With SCAN+rVV10, we obtain for a (110) surface slab of ordered AlP₀.₅As₀.₅ (around 8 Å in thickness) an electron affinity (EA) of 4.35 eV.

With DFT-HSE06, we obtain for the (110) surface of Cs2RbScF6 in Fm-3m (6.6 Å film) an electron affinity (EA) of 1.21 eV.

With mBEEF, we obtain for the (1 1 0) surface of ordered HgS₀.₅Te₀.₅ in I4̄2d (8.8 Å thick film) an electron affinity (EA) of 4.62 eV.

Calculations on the (1 0 0) surface of Ga₂MgGeO₆ in C2/c (8.3 Å thick film) with GAM yield an electron affinity (EA) of 4.52 eV.

Calculations on a sheet of Hf3TiS2Se6 in C2 (1 layer) with vdW-DF-C09 yield an electron affinity (EA) of 5.46 eV.

Calculations on the (112̄0) surface of Mg₂CaS₃ in P3̄m1 (9.4 Å thick film) with N12 yield an electron affinity (EA) of 2.34 eV.

With DFT-r2SCAN, we obtain for the (1 0 0) surface of ZnSr₂PAs in Cmc2₁ (8.4 Å thick film) an electron affinity (EA) of 2.32 eV.

With SG4, we obtain for the (112̄0) surface of CsClF₆ in R3̄m (5.7 Å thick film) an electron affinity (EA) of 4.37 eV.